DFT results

Hf₂Ge (I4/mcm, #140), ε_[110] = +1%, uniaxial by DFT (PBEsol) -> lowest q = 0 optical phonon frequency ν_opt (minus sign if imaginary) 92.55 cm^-1